{"compound": "Ba2Rh", "space_group": "P-3m1", "method": "DFT (PBEsol)", "density of electronic states g(E) within roughly 0.4 eV on either side of the Fermi level [states/eV per atom]": 0.655}
{"compound": "Sr2Pt3Sn", "space_group": "R-3m", "system": "K substituting for Sr, 1 in 8", "method": "HSE03", "density of electronic states g(E) within roughly 0.4 eV on either side of the Fermi level [states/eV per atom]": 0.356}
{"compound": "SnGe4Si9", "space_group": "R3m, rhombohedral", "system": "neutral H interstitial (H_i), 42-atom host supercell", "method": "GFN1-xTB (tight binding)", "density of electronic states g(E) within roughly 0.4 eV on either side of the Fermi level [states/eV per atom]": 0.171}
{"compound": "MgPt6Bi", "space_group": "P4/mmm, tetragonal", "method": "r²SCAN+SOC", "density of electronic states g(E) within roughly 0.4 eV on either side of the Fermi level [states/eV per atom]": 0.497}
{"compound": "Mg4Sc5Ni", "space_group": "P4/mmm", "method": "WC", "density of electronic states g(E) within roughly 0.4 eV on either side of the Fermi level [states/eV per atom]": 1.032}
{"compound": "Pd2SnSe3", "space_group": "P-3, trigonal", "system": "neutral He interstitial (He_i), 36-atom host supercell", "method": "GAM", "density of electronic states g(E) within roughly 0.4 eV on either side of the Fermi level [states/eV per atom]": 0.498}
{"compound": "MoIr7", "space_group": "Fm-3m, cubic", "system": "Ni incorporated on the Ir sublattice (Ni_Ir) (next to 10 Ir and 2 Mo), substituted fraction x = 1/28", "method": "HSE06 hybrid DFT", "density of electronic states g(E) within roughly 0.4 eV on either side of the Fermi level [states/eV per atom]": 0.596}
{"compound": "Sc2TiRh5B2", "space_group": "P4/mbm, tetragonal", "method": "HISS", "density of electronic states g(E) within roughly 0.4 eV on either side of the Fermi level [states/eV per atom]": 0.169}
{"compound": "Mg12Zn2InGa3", "space_group": "P-6, hexagonal", "method": "DFT (PBEsol)", "density of electronic states g(E) within roughly 0.4 eV on either side of the Fermi level [states/eV per atom]": 0.388, "ΔE_mix vs. P-62m Mg6ZnGa2 and P-62m Mg6ZnIn2 [meV atom⁻¹]": 1.137}
{"compound": "Cu2InSeS2", "space_group": "Cc, monoclinic", "method": "HSE06 hybrid DFT", "density of electronic states g(E) within roughly 0.4 eV on either side of the Fermi level [states/eV per atom]": 0.384}
{"compound": "Mg3Hf2", "space_group": "R-3m, rhombohedral", "system": "neutral vacant Mg site (Va_Mg) (next to 12 Mg), 35-atom host supercell", "method": "DFT (PBEsol)", "density of electronic states g(E) within roughly 0.4 eV on either side of the Fermi level [states/eV per atom]": 0.641}
{"compound": "HfRh6Sn", "space_group": "P4/mmm, tetragonal", "system": "Bi incorporated on the Sn sublattice (Bi_Sn), substituted fraction x = 1/4", "method": "HSEsol", "density of electronic states g(E) within roughly 0.4 eV on either side of the Fermi level [states/eV per atom]": 0.446}